First-principles data

BaSrRuNbO6 [R-3m], 2 + 2 superlattice
functional: r²SCAN
atomic volume: 13.0 A^3/atom

InSb2Se, free-standing 2D crystal, parallel bilayer, Sb-on-Sb stacking
functional: HSE06+D3(BJ)
remark: doubtful
electron work function: 5.31 eV

monoclinic Mg3Cd3Se2Te4 [No. 8]
functional: PET-OMat-S (machine-learned potential)
bulk modulus B_0: 37 GPa

tetragonal manganese iron boride MnFeB [No. 125], superlattice period 2 + 2
functional: PET-OMat-S (machine-learned potential)
atomic volume: 8.9 A^3/atom